La5Si4 in P41212 by DFT-r2SCAN → D(EF) 0.71 per eV per atom
AuPd5Mn2 in Pbam, No. 55 by DFT-r2SCAN → D(EF) 0.62 per eV per atom
Pt5Pd2Fe5 in C2/m, No. 12 by DFT-r2SCAN → D(EF) 0.57 per eV per atom
Zr2MoPd in P4/mmm by DFT-r2SCAN → D(EF) 0.82 per eV per atom
PdAu14Sn in Amm2 by DFT-r2SCAN → D(EF) 0.29 per eV per atom
ordered NiSb0.5As1.5 in Pm, No. 6 by DFT-r2SCAN → D(EF) 0.38 per eV per atom
Ag2PtY5 in Pbam, No. 55 by DFT-r2SCAN → D(EF) 0.92 per eV per atom
Y5Ge2Bi2 in Cmce, No. 64 by r2SCAN+rVV10 → D(EF) 0.67 per eV per atom
NiY2La in Cmcm, No. 63 by DFT-r2SCAN → D(EF) 0.95 per eV per atom
WPt6Cu in P4/mmm by DFT-r2SCAN → D(EF) 0.54 per eV per atom
Zn2Au8Ca in C2/m, No. 12 by DFT-r2SCAN → D(EF) 0.21 per eV per atom
half-Heusler SnNiU by DFT-r2SCAN → D(EF) 0.17 per eV per atom
Re2Cs3SF10 in I4/mmm, No. 139 by DFT-r2SCAN → D(EF) 0.62 per eV per atom
Au6Sr2Ge3 in P-62m, No. 189 by DFT-r2SCAN → D(EF) 0.42 per eV per atom
ordered Ba0.5Sr0.5Cu5 in Pmmm, No. 47 by DFT-r2SCAN → D(EF) 0.45 per eV per atom
Au3Pd3Mg2 in Pmmm, No. 47 by DFT-r2SCAN → D(EF) 0.19 per eV per atom
Cu3Ag in P21/m by DFT-r2SCAN → D(EF) 0.30 per eV per atom
CuAgTl2Cl5 in Cmc2_1, No. 36 by r2SCAN+U+rVV10 → D(EF) 0.54 per eV per atom
Mg3Ba4 in R-3m, No. 166 by DFT-r2SCAN → D(EF) 1.11 per eV per atom
Sn3La10P3 in P-62m, No. 189 by DFT-r2SCAN → D(EF) 0.78 per eV per atom
Zn2Cu2Ba in C2/c, No. 15 by DFT-r2SCAN → D(EF) 0.49 per eV per atom
Ga2ZnY2 in C2/m, No. 12 by DFT-r2SCAN → D(EF) 0.39 per eV per atom
Rh2YSi4 in Pnma, No. 62 by DFT-r2SCAN → D(EF) 0.18 per eV per atom
Cu5Te2S2 in C2/m by DFT-r2SCAN → D(EF) 0.41 per eV per atom